1. tantalum vanadium oxide TaVO5 (Cm), with the lattice vectors of TaNbO5: GW (G0W0@PBE) calculated band gap 3.34 eV
2. BiSeCl (Pnma), with the lattice vectors of BiSCl: r²SCAN calculated band gap 1.51 eV
3. strontium zirconium oxide SrZrO3 (Imma): PBEsol0 calculated band gap 5.78 eV
4. Al3P2As (P3m1), +3.38% shear strain between [11-20] and [1-100]: GW (G0W0@PBE) calculated band gap 1.82 eV